Simulation summary

Al2CoFe5V4 (I4/mmm, no. 139) was studied in DFT (r2SCAN) (remark: doubtful), where its density of states within about 0.4 eV of the Fermi level equals 0.549 states/eV per atom, its spin polarisation near the Fermi level equals 45.85 %, its highest zone-centre vibration of the computed cell equals 393.1 cm⁻¹, its largest spin moment on one atom equals 1.633 μB and its energy of mixing from V2Fe3Al and V2Co3Al in the P4/mmm structure equals 4.239 meV/atom.
NaYSeTe (R3m) was studied in DFT (r2SCAN), where its formation energy equals -1.79 eV per atom.
Within DFT (PBEsol), PbZnSSe (P3m1) is found to have a volume of 24.7 Å³ per atom.
Within DFT (r2SCAN), Ni2PtHf (P4/mmm, no. 123) (on the lattice of HfPtPd2) is found to have a mean distance to the nearest neighbour of 2.807 Å and a mean distance from the Ni site to its 12 nearest neighbours of 2.821 Å.
SeICl (P1, no. 1) was studied in PBEsol+D3, where its volume equals 33.8 Å³ per atom.
GaZnPdCa (R3m, no. 160) was studied in DFT (r2SCAN), where its phonon-limited resistivity at 300 K equals 29.0 μΩ cm.
InCa2KCl6 (R3, no. 146) was studied in HSE06+BSE, where its binding energy of the lowest direct exciton equals 0.770 eV, its energy of the lowest bright exciton equals 3.915 eV and its refractive index at 589 nm with excitons equals 1.974.
Within DFT (r2SCAN), Ca2Pt2Ga (Immm) (on the lattice of Ca2Pt2Sn) is found to have a mean distance to the nearest neighbour of 2.816 Å and a mean distance from the Ga site to its 4 nearest neighbours of 2.650 Å.
Within HSE06+D3(BJ), Zr2TiSnS6Se2 (Cm) is found to have a formation energy of -1.38 eV per atom.
Within PET-MAD-S 1.6 (machine-learned potential), Hg3ZnS3Te (R3m) is found to have an elastic constant C44 of 16.69 GPa, a Poisson's ratio (Hill average) of 0.347, a longitudinal speed of sound in a polycrystal of 3.248 km/s, a transverse speed of sound in a polycrystal of 1.570 km/s and an elastic Debye temperature of 176.2 K.
Within DFT (PBEsol), CaB2ZrS3O3 (P1) is found to have an electron effective mass of 1.53 electron masses.
Within MACE-MPA-0 (machine-learned potential), ZnZr5 (P4/mmm, no. 123) is found to have a lowest optical phonon at the zone centre (negative if imaginary) of 66.79 cm⁻¹.
Within MACE-MPA-0 (machine-learned potential), GaAl2NiSr2 (P-6m2, no. 187) is found to have a lowest optical phonon at the zone centre (negative if imaginary) of 74.90 cm⁻¹.
ScSbS2 (C2/c) was studied in OFR2, where its density of states within about 0.2 eV of the Fermi level equals 0.154 states/eV per atom.
In2YCsI6 (R3, no. 146) was studied in DFT (LDA), where its hole mass (harmonic mean over directions) equals 0.523 m_e.
Zn2NaRbP2 (P4mm, no. 99) was studied in hybrid DFT (HSE06), where its lattice constant a equals 4.120 Å, its lattice constant c equals 8.171 Å, its density equals 3.605 g/cm³ and its mean distance to the nearest neighbour equals 2.721 Å.